{"compound": "4H-carborundum", "system": "Ca incorporated on the Si sublattice (Ca_Si), 4H polytype, charge state 0, S = 1, at the quasi-cubic Si site, approximately Cs symmetry", "method": "hybrid DFT (HSE06)", "integrated spin density summed over all C sites [electrons]": 1.81, "integrated spin density summed over all Ca sites [electrons]": 0.14, "integrated spin density summed over all Si sites [electrons]": 0.06}